DFT results

With DFT (PBEsol), we obtain for the band of the bend of CH bonded to two C and Ru (the 8th highest in wavenumber of 8 such; 2 modes per cell) at the reacting site after the step Ru(chd)(CO)3 → Ru(chd)(CO)2* + CO (chd = 1,3-cyclohexadiene) on α-cristobalite SiO2(101) surface with 4.9 single silanol groups per nm² (cell covering 1.6 square nanometres) (remark: such values missed their lab check in r2SCAN+rVV10; the product may have lower forms) a harmonic freq. (intensity-weighted avg.) of 821 cm-1.